First-principles data

| Formula | Space group | Theory | Remark | Result | observed |
|---|---|---|---|---|---|
| Ti3NbZn4 | Pmmm | r²SCAN | - | field gradient Vzz (Nb) 1.92 ×10²¹ V/m²; field gradient's asymmetry (Nb) 0.28; quadrupole coupling size (Nb) 14.8 MHz; highest NQR line (Nb) 2.46 MHz | - |
| tetragonal V4Rh5 | #139 | r²SCAN | - | formation energy -0.36 eV per atom | - |
| Sc6P5 | C2/m | r²SCAN | - | elastic constant (C44) 70.5 GPa; elastic constant (C55) 71.2 GPa; elastic constant (C66) 59.0 GPa; elastic constant (C15) -15.4 GPa; elastic constant (C25) 15.4 GPa; elastic constant (C35) 0.0 GPa | - |
| KAgTeBr6 | P312 | HSE06 | - | computed least direct gap 2.89 eV; computed band gap with spin-orbit coupling 2.56 eV; computed least direct gap with spin-orbit coupling 2.56 eV | - |
| orthorhombic Ca2FeRh2 | #71 | r²SCAN | - | formation energy -0.31 eV per atom | - |
| orthorhombic LaRhIrAl5 | #44 | r²SCAN | - | electrons per atom (filled shells, Ir 5d) 8.2; band centre from the Fermi level (filled shells, Ir 5d) -3.26 eV; electrons per atom (filled shells, Al 3p) 2.1; band centre from the Fermi level (filled shells, Al 3p) -3.44 eV | - |
| triclinic Mn5(HAsO4)2(AsO4)2·10H2O | #2 | r2SCAN+U | - | energy above hull 1 meV/atom; density 3.02 g/cm³ | density 3.05 g/cm³ (geigerite, given as specific gravity) |
| monoclinic C10H14N2O6 | #5 | r2SCAN+rVV10 | - | distance to the next valence band 0.19 eV | - |
| trigonal LiTl2RhCl6 | #164 | r2SCAN+rVV10 | - | mean electron effective mass 1.50 electron masses | - |
| monoclinic C6H8Cl2O4Pb2 | #14 | r2SCAN+rVV10 | - | elastic constant (C44) 19.1 GPa; elastic constant (C55) 14.4 GPa; elastic constant (C66) 18.7 GPa; elastic constant (C15) -8.1 GPa; elastic constant (C25) 0.6 GPa; elastic constant (C35) -8.5 GPa | - |
| V2Cr2C3 | C2/m | r²SCAN | metallic, and in good metals electrons carry most of the heat | bulk over shear modulus 1.46; longitudinal sound speed 8.09 km/s; transverse sound speed 4.84 km/s; mean sound speed 5.36 km/s; Debye temperature 745 K; minimum lattice thermal conductivity 2.2 W/(m K) | - |
| monoclinic Nb2PdSe4S2 | #12 | r2SCAN+rVV10 | - | reflectance (450 nm) 39 %; reflectance (550 nm) 38 %; reflectance (633 nm) 38 %; reflectance (650 nm) 37 % | - |